Simulation summary

Fe3GaSn2 [P6/mmm, no. 191], neutral Ga(Sn) defect, supercell size: 36 atoms; r²SCAN (remark: doubtful); net spin magnetization integrated over the cell: 0.000 μB; maximum site-projected spin moment: 2.498 μB
ZnHg5Te6 [P31m, no. 157]; r²SCAN; theoretical electronic band gap: 0.0 eV
palmierite-type Ba3Nb2O8, Sn(Nb) defect, 1 out of 4; r²SCAN; lattice parameter along the a axis: 6.033 Å; unit-cell edge length c: 21.61 Å; average distance from the dopant site to its 4 nearest neighbors: 1.950 Å; relative change in volume per atom: 0.208 %
V3Mo5N8 [P-3m1, no. 164], neutral Vac(Mo) defect (site 2 of 3), 32-atom cell, μi = μi(pure element); GGA-PBEsol; defect formation energy: 1.4 eV
MgCu2GeSe4 [I-42m, no. 121]; GGA-PBEsol; C44: 31.61 GPa; Poisson's ratio (Hill): 0.341; longitudinal sound speed in the polycrystalline material: 4.342 km s⁻¹; shear sound speed (polycrystalline): 2.132 km s⁻¹; elastic-constant Debye temperature TD: 253.3 K
Co2NiAl [R3m, no. 160]; r²SCAN (remark: doubtful); V/N: 11 Å^3/atom
LaMn3Ge2 [P6_3/mmc, no. 194], Cu(Mn) defect (7-fold site), doped with 4.17% copper; r2SCAN+rVV10 (remark: doubtful: the cells may be in different spin or electronic states, so their differences needn't come from the stated change); density of electronic states g(E) within roughly 0.4 eV on either side of the Fermi level: 0.725 states/eV per atom; spin polarisation in the vicinity of the Fermi level: -26.15 %; net spin magnetization integrated over the cell: 69.77 μB
CsIn5S8 [C2/m, no. 12], neutral V(S) defect (site 2 of 4), 28-atom cell, μi = μi(pure element); MACE-MPA-0 (machine-learned potential); defect formation energy: 1.7 eV
La9Co2Sn3 [P-3m1, no. 164], neutral V(Sn) defect (site 1 of 2), supercell size: 28 atoms; r²SCAN; density of electronic states g(E) within roughly 0.4 eV on either side of the Fermi level: 0.992 states/eV per atom
FeCo3 [R-3m]; GGA-PBEsol; lattice parameter along the a axis: 2.465 Å; unit-cell edge length c: 24.15 Å; density ρ: 9.117 g cm⁻³; mean nearest-neighbour distance: 2.452 Å; shortest nearest-neighbor distance: 2.447 Å
MgMoPt6 [P4/mmm, no. 123]; DFT-LDA; density of electronic states g(E) within roughly 0.4 eV on either side of the Fermi level: 0.664 states/eV per atom
YMnC2 [P63/mmc]; PET-OMat-S (machine-learned potential); B0: 125 GPa
Pb2TeSe [Pmmm, no. 47]; DFT-LDA; V/N: 30 Å^3/atom
(100)-oriented zinc(II) selenide surface [Pmmn, no. 59], thickness t = 8.0 Å; HSE03; theoretical lowest direct bandgap: 2.665 eV; vs measured: bulk ZnSe (F-43m): band gap 2.8 eV (bulk)
(110)-oriented Hf3ZrC4 surface [P4/mmm, no. 123], thickness t = 11.6 Å; HSE; density of electronic states g(E) within roughly 0.2 eV on either side of the Fermi level: 0.125 states/eV per atom
Ag2In2SO3 [Pm], neutral Ag vacancy (next to 2 O), 32-atom cell, from the pure elements; r²SCAN (remark: doubtful: it includes the strain energy of another functional's geometry); defect formation energy: 0.7 eV
(010)-oriented La2PdGe2 surface [C2/m, no. 12], thickness t = 8.8 Å; PET-OMAD-S (machine-learned potential); surface energy per unit area: 1.1 J m-2
InAl4P4As [Imm2, no. 44]; r²SCAN (remark: doubtful); conduction-band effective mass: 0.38 m_0
Rb2AgBr3 [Pnma, no. 62], Pb(Ag) defect, 1 out of 8; r2SCAN+rVV10; net spin magnetization integrated over the cell: 1 μB; maximum site-projected spin moment: 0.342 μB
La2AgAl7 [P-4m2, no. 115], neutral V(Al) defect (site 3 of 5), supercell size: 40 atoms; HSE; density of electronic states g(E) within roughly 0.4 eV on either side of the Fermi level: 0.255 states/eV per atom
FrMnBr3 [P63/mmc], (10-10) surface, 19.8 Å film; GGA-PBEsol (remark: not the ground state); CBM depth below vacuum: 3.4 eV
Zr3Pd4Ge2Si2 [C2/m, no. 12], As(Si) defect, 1 out of 6; HSE; density of electronic states g(E) within roughly 0.4 eV on either side of the Fermi level: 0.258 states/eV per atom
(11-20)-oriented MgVN2 surface [R-3m, no. 166], thickness t = 4.3 Å; HSE; theoretical electronic band gap: 1.5 eV
CoNi2Al2, (10-11) slab, thickness ≈ 9 Å, indices referred to the ordered cell; HSE; theoretical electronic band gap: 0.0 eV